DFT results

Crystal; Space group; Functional; Remark; Highest-frequency Γ mode without LO–TO splitting [cm-1]
SrMg2Ag2; I4/mmm, tetragonal; PET-OMat-S (machine-learned potential); without LO-TO splitting; 227
La4InGaN2; P-6m2, hexagonal; MACE-MPA-0 (machine-learned potential); without LO-TO splitting; 209